Task: estimate the r²SCAN result for Sr4FePtO8 in Cmmm, No. 65.
Answer: incompressibility 126 GPa

Q: What does r²SCAN give for Zr2RuOs in Fm-3m, No. 225?
A: The crystal density is 11.28 g/cc, the E_hull (compound itself excluded from the hull) is -6 meV/atom, the cohesive energy (E_coh) is 7.13 eV atom⁻¹ and the electronic density of states at the Fermi level N(EF) is 0.21 per eV per atom.

Task: estimate the r²SCAN result for the (112) surface plane of CaAg16Mg7Ge8O32 in I-4, No. 82.
Answer: surface energy γ 0.9 J/m²

Q: What does r2SCAN+U+rVV10 give for In2MoO6 in P42/mnm?
A: The net magnetic moment μ is 0.0 μB per atom.

Task: estimate the r²SCAN result for Y3GaC in Pm-3m, No. 221.
Answer: mean atomic volume 23 Å3/atom

Task: estimate the r²SCAN result for a neutral missing Al atom in PtCu5Al2 in P-4m2, No. 115.
Answer: change in net magnetic moment per vacancy 0.00 μB

Q: What does r2SCAN+rVV10 give for Cs3TiTe3 in C2/m, No. 12?
A: The crystal density is 4.41 g/cc, the E_hull (compound itself excluded from the hull) is -1 meV/atom and the cohesive energy (E_coh) is 3.30 eV atom⁻¹.

Q: What does r²SCAN give for SrNi2As2 in I4/mmm, No. 139?
A: The mean atomic volume is 18 Å3/atom.

Task: estimate the r2SCAN, averaged at 300 K, over all directions result for TbH2Br in R-3m.
Answer: average effective mass of holes 0.28 m0

Q: What does r²SCAN give for the (21-30) surface plane of Hf5Ge3B in P6_3/mcm, No. 193?
A: The work function is 4.4 eV.

Q: What does DD-RSH-CAM with spin-orbit coupling give for AgZn2GaO4 in Pmn2_1, No. 31?
A: The theoretical band gap is 3.2 eV.

Task: estimate the r²SCAN result for Dy5Ge3C in P6_3/mcm, No. 193.
Answer: crystal density 8.62 g/cc, E_hull (compound itself excluded from the hull) 29 meV/atom and electronic density of states at the Fermi level N(EF) 0.73 per eV per atom